First-principles data

| Crystal | Case | Method | Remark | Result |
|---|---|---|---|---|
| SiH2I2(ads) on C54-TiSi2(111) (Si-term., 8.8 Br/nm² preadsorbed) | lateral cell area: 1.36 nm² | optB88-vdW//rev-vdW-DF2 | the same calculation in rev-vdW-DF2 missed its lab check on clean surfaces; the surface itself rearranges; the layer rearranges into a lower form than its reference; the layer has a lower arrangement that the search missed; the search may have missed a lower arrangement of the layer; may include a further rebuilding of the surface; the layer is metastable | adsorption energy, with more negative values meaning stronger binding -0.56 eV |
| AlBr on Al-terminated D0₂₃-ZrAl3(110) | - | optB88-vdW//rev-vdW-DF2 | the same calculation in rev-vdW-DF2 missed its lab check; some starts fell apart, so it may be short-lived | adsorption energy, with more negative values meaning stronger binding -1.82 eV; ΔEf (vs. Al(s), HBr(g), H2(g)) -1.63 eV |
| MoO2Cl2 adsorbed on fluorinated anatase TiO2(001), with 4.7 terminal F per nm² | coverage 0.78 per nm², intact | HSE06-D3//r²SCAN+rVV10 | not checked against measurements; the real surface's reconstruction is left out | Ead (negative values indicate attraction to the surface) -1.49 eV |
| O3 coadsorbed with acac on Ir(211) (acac preadsorbed at 1.6 nm⁻²) | 1.82 nm² cell, acac: acetylacetonate | r²SCAN+rVV10//rev-vdW-DF2 | the same calculation in rev-vdW-DF2 missed its lab check on clean surfaces; includes a transfer of charge that depends on the cell, and is probably overstated; an adsorbed state may be short-lived; only a state on top of the layer, and a chemisorbed one may have been missed; it may split as it lands; the layer has a lower arrangement that the search missed; the search may have missed a lower arrangement of the layer | adsorption energy, with more negative values meaning stronger binding -0.81 eV |
| Cu(hfac)(cod) adsorbed on Al-terminated θ-CuAl2(001) precovered with 3.8 CH3 per nm² | 1.83 nm² cell, cod: 1,5-cyclooctadiene, hfac: hexafluoroacetylacetonate | rev-vdW-DF2 | this method missed its lab check on clean surfaces; the surface itself rearranges; a bond is so stretched that an adsorbate may be little more than its pieces; an adsorbed state may be short-lived; it may split as it lands; the search may have missed a lower arrangement of the layer | adsorption energy, with more negative values meaning stronger binding -3.36 eV |
| pyridine adsorbed on GaN(0001), with three F for every four top Ga atoms | coverage 0.95 per nm², intact | r²SCAN+rVV10 | not checked against measurements; the slab has an unscreened polarization field; a bond of the surface opens | Ead (negative values indicate attraction to the surface) -2.14 eV |
| trisilylamine adsorbed on Si(111), with one Cl on each top Si atom | intact molecule, surface coverage 0.87 nm^-2 | rev-vdW-DF2//r²SCAN+rVV10 | not checked against measurements | Ead (negative values indicate attraction to the surface) -0.35 eV |
| Ni(tmeda)Cl2 adsorbed on Al/Ni-terminated NiAl(110) precovered with 11.0 H per nm² | 1.64 nm² cell, tmeda: tetramethylethylenediamine | r²SCAN+rVV10//rev-vdW-DF2 | the same calculation in rev-vdW-DF2 missed its lab check on clean surfaces; may be bound too weakly, as this method favours another spin | adsorption energy, with more negative values meaning stronger binding -1.60 eV; adsorption energy difference from the bare surface (positive if weaker) -0.16 eV |
| hexafluorobutadiene adsorbed on chlorinated monoclinic HfO2(-111), with 2.3 terminal Cl and 6.9 bridging Cl per nm² | coverage 0.76 per nm², intact | rev-vdW-DF2//r²SCAN+rVV10 | not checked against measurements | Ead (negative values indicate attraction to the surface) -0.36 eV |
| Co(CO)3(NO)* on CoSi2(111) (Si-terminated) with 5.4 Co per nm² pre-adsorbed | lateral cell area: 1.12 nm² | RPBE//rev-vdW-DF2 | the same calculation in rev-vdW-DF2 missed its lab check on clean surfaces; an adsorbed state may be short-lived; it may split as it lands | adsorption energy, with more negative values meaning stronger binding -1.24 eV |
| SiH2(NHtBu)2 adsorbed on Si0.5Ge0.5(100), with OH on each dimer's Si and H on its Ge, on alternate sides of the row | coverage 0.41 per nm², intact | r²SCAN+rVV10 | not checked against measurements; one random arrangement of the alloy | Ead (negative values indicate attraction to the surface) -1.05 eV |
| Al(CH3)2Cl adsorbed on Al/Rh-terminated RhAl(110) precovered with 7.9 CH3 per nm² | 1.01 nm² cell | rev-vdW-DF2 | this method missed its lab check on clean surfaces | adsorption energy, with more negative values meaning stronger binding -0.59 eV |
| O2 over Pt(111) partly covered by a (2×2) O adlayer of one-quarter monolayer in fcc threefold hollows | intact molecule, surface coverage 0.94 nm^-2 | RPBE | not checked against measurements | Ead (negative values indicate attraction to the surface) 0.05 eV |
| SiHCl3 adsorbed on a Co/Si-terminated CoSi(100) slab already carrying 1.3 iPr-amd per nm² | 1.56 nm² cell, iPr-amd: N,N'-diisopropylacetamidinate | optB88-vdW//rev-vdW-DF2 | the same calculation in rev-vdW-DF2 missed its lab check on clean surfaces | adsorption energy, with more negative values meaning stronger binding -0.62 eV |
| adsorbed CH3Br on the Mo–Si-terminated t-MoSi2(110) surface (t = tetragonal) | - | RPBE//rev-vdW-DF2 | the same calculation in rev-vdW-DF2 missed its lab check | adsorption energy, with more negative values meaning stronger binding -0.20 eV; formation energy relative to CH4(g), HBr(g) and H2(g) 0.64 eV |
| aniline adsorbed on bare amorphous Al2O3 | coverage 0.90 per nm², intact | ωB97M-V//r²SCAN+rVV10 | not checked against measurements; one small patch, and a learned potential made the glass | Ead (negative values indicate attraction to the surface) -1.88 eV |